bare TiN(100), reaction [C2H5S]* + Ru(tmm)(CO)3 → [C2H5S]Ru(tmm)(CO)2* + CO (Ru(tmm)(CO)3 = tricarbonyl(trimethylenemethane)ruthenium) at a full inhibitor layer of diethyl disulfide (bound by Et2S2 → 2 C2H5S*; 2.8 per nm²), less one molecule per cell,, 1.78 nm² cell, gas at 10 Pa; transition-state theory on optB88-vdW//r2SCAN+rVV10 (remark: not checked against measurements; a higher saddle may lie on the way; from a constrained structure, not a true saddle; other bonds change too; with estimated vibrations); log10(k_−1/s⁻¹) for the reverse step at 250 °C -3.1